First-principles data

Formula; Symmetry; measured; Theory; Result
KLi2SnF8; P-1, no. 2; -; r2SCAN; net spin moment μ_S from a spin-orbit calculation 1.00 μB per formula unit
AlTa4Te6Se2; Imm2, no. 44; -; r2SCAN+rVV10; "electric field gradient (EFG) V_zz at aluminum nuclei -0.66 ×10²¹ V/m²; Al-site field-gradient asymmetry parameter 0.47; modulus of the aluminum nuclear quadrupole coupling e²Qq/h 2.33 MHz; highest Al NQR frequency 0.671 MHz; electric field gradient (EFG) V_zz at selenium nuclei -2.38 ×10²¹ V/m²; Se-site field-gradient asymmetry parameter 0.19"
SrMg2InSi; I4mm, no. 107; -; r2SCAN; "position of the reflectivity dip 420 nm; R at the reflectance dip 46 %"
La4IrPS2; P2/m, no. 10; -; r2SCAN+rVV10; interband ε_2 averaged over 800–2500 nm 8.7
FeCo3P4; Pm, no. 6; -; r2SCAN; incompressibility K 210 GPa
Pu(OH)2Br; P21/m; -; r2SCAN+U; volume per atom 13.5 Å³ per atom
C10H12Ag2N2O6S8; P2_1/c, no. 14; -; r2SCAN+rVV10; "electric field gradient (EFG) V_zz at silver nuclei 8.99 ×10²¹ V/m²; Ag-site field-gradient asymmetry parameter 0.66; electric field gradient (EFG) V_zz at nitrogen nuclei 0.47 ×10²¹ V/m²; N-site field-gradient asymmetry parameter 0.94; modulus of the nitrogen nuclear quadrupole coupling e²Qq/h 0.234 MHz; highest N NQR frequency 0.231 MHz"
C2H12MoN6O4; P2_1/m, no. 11; -; r2SCAN+rVV10; volume per atom 9.3 Å³ per atom
FrCoFeF6; Imma, no. 74; -; r2SCAN+U; "m_e* (DOS) 10 m₀; conduction-band effective DOS at 300 K 8.3e+20 per cm³; energy offset of the next same-spin conduction band 0.00 eV; energy offset to the CBM of the other spin channel 2.04 eV; hole effective mass 12 m₀; m*_DOS,h 6.1 m₀"
Li6US6; R-3m, no. 166; -; r2SCAN; "calculated direct band gap 0.96 eV; calculated band gap with SOC 0.77 eV"
HfPtZn; P-62m; -; r2SCAN; "400–700 nm absorption cross section per volume of a sphere in water in the small-particle limit 14 μm²/μm³; 700–1350 nm absorption cross section per volume of a sphere in water in the small-particle limit 7.2 μm²/μm³"
Ca3MgPa2N6; C2/m, no. 12; -; r2SCAN; conduction-band effective mass 0.89 m₀
Sr2MnNbO6; Pnma; -; r2SCAN+U; "hull distance 0.0 meV/atom; D_calc 5.53 g/cm³"
Rb4V6O12(TeO6)(TeO3)2; R-3c, no. 167; -; r2SCAN; splitting of the top two valence bands 0.00 eV
W; -; bulk modulus = 311 GPa (bcc); r2SCAN; bulk modulus B 322 GPa
Ti2GaAl3; Cmmm, no. 65; -; r2SCAN; "modulus of rigidity 85.9 GPa; E 207 GPa; Poisson's ratio ν 0.21; D_calc 4.36 g/cm³; incompressibility K 117 GPa; universal anisotropy index A^U 0.13"
TaV2Ge6; C222, no. 21; -; r2SCAN; "elastic constant C44 108 GPa; elastic constant C55 110 GPa; elastic constant C66 109 GPa"
Cs2As3; Fmmm, no. 69; -; r2SCAN+rVV10; "As–As nearest-neighbor distance 2.38 Å; minimum Cs–As interatomic distance 3.71 Å"
Y2C2Te; C2/c, no. 15; -; r2SCAN; "yttrium 4d occupation number per atom 1.9; occupied Y 4d band center relative to the Fermi level -3.59 eV; carbon 2p occupation number per atom 3.1; occupied C 2p band center relative to the Fermi level -5.05 eV; tellurium 5s occupation number per atom 1.7; occupied Te 5s band center relative to the Fermi level -11.71 eV"
Ba2Cu2AmNbO8; P4/mmm, no. 123; -; HSE06; calculated direct band gap 1.52 eV
LaZn3; Pmmn, no. 59; -; r2SCAN; "intensity reflection coefficient at 450 nm 58 %; intensity reflection coefficient at 550 nm 58 %; intensity reflection coefficient at 633 nm 56 %; intensity reflection coefficient at 650 nm 55 %"
La2Pd4GaAs3; P-4m2, no. 115; -; r2SCAN; "lanthanum 5d density of states at the Fermi energy per eV per lanthanum atom 0.43; lanthanum 4f density of states at the Fermi energy per eV per lanthanum atom 0.11; palladium 4d density of states at the Fermi energy per eV per palladium atom 0.28; gallium 4s density of states at the Fermi energy per eV per gallium atom 0.12; gallium 4p density of states at the Fermi energy per eV per gallium atom 0.34; arsenic 4s density of states at the Fermi energy per eV per arsenic atom 0.037"
Ta2Pd4Pt; C2/m, no. 12; -; r2SCAN; bulk modulus B 236 GPa
Pa2O4Se; R-3m, no. 166; -; r2SCAN; "hole effective mass m_h* in the (001) plane 0.53 m₀; hole effective mass along c 9.1 m₀"